Computed values

Q: What does PBEsol give for PbZn<sub>3</sub>S<sub>2</sub>Te<sub>2</sub> in R3m, No. 160 (at the lattice parameters of CdZn<sub>3</sub>S<sub>2</sub>Te<sub>2</sub>)?
A: The frequency of the lowest Γ-point optical mode (negative values denote imaginary frequencies) is -25.00 cm^-1.

Q: What does r2SCAN+D3(BJ) give for Cs<sub>2</sub>NaAlBr<sub>6</sub> in Fm-3m, No. 225?
A: The static relative permittivity is 7.

Task: estimate the MACE-MPA-0 (machine-learned potential) result for Sc<sub>3</sub>Au<sub>2</sub>Zn in P4/mmm, No. 123.
Answer: frequency of the lowest Γ-point optical mode (negative values denote imaginary frequencies) 51.14 cm^-1

Task: estimate the r2SCAN result for MgCdZn<sub>2</sub>Te<sub>4</sub> in P-42m, No. 111 (remark: without LO-TO splitting).
Answer: highest-frequency Γ mode without LO–TO splitting 265 cm^-1

Task: estimate the vdW-DF3-opt1 result for RhSi<sub>2</sub> in I4/mcm, No. 140.
Answer: calculated band gap 0.0 eV

Q: What does PBEsol give for ordered CdS<sub>0.25</sub>Se<sub>0.75</sub> in Pm, No. 6 (-1.6% (001) biaxial strain)?
A: The atomic volume is 27 Å³/atom.

Q: What does r2SCAN+rVV10 give for SrAu<sub>2</sub>Al<sub>3</sub> in P6/mmm, No. 191?
A: The atomic volume is 20 Å³/atom.

Task: estimate the BEEF-vdW result for Ba2HfFeO6 in Fm-3m.
Answer: net spin moment 0.4 μB/atom

Task: estimate the HSE06 result for SrAgGaGe<sub>2</sub> in I-4m2, No. 119 (remark: without LO-TO splitting).
Answer: highest-frequency Γ mode without LO–TO splitting 236 cm^-1

Q: What does r2SCAN give for W<sub>4</sub>VN<sub>5</sub> in P-6m2, No. 187?
A: The atomic volume is 10 Å³/atom.

Task: estimate the OFR2 result for LaPdGe<sub>2</sub>Si in I4mm, No. 107 (-1% (100) biaxial strain).
Answer: density of states N(E) averaged over approximately E<sub>F</sub> ± 0.2 eV 0.268 states/eV per atom, E<sub>strain</sub> 1.833 meV/atom and average in-plane stress (tensile positive) -1.300 GPa

Q: What does HSE06 give for KTaF<sub>6</sub> in R-3m, No. 166?
A: The calculated band gap is 8.3 eV.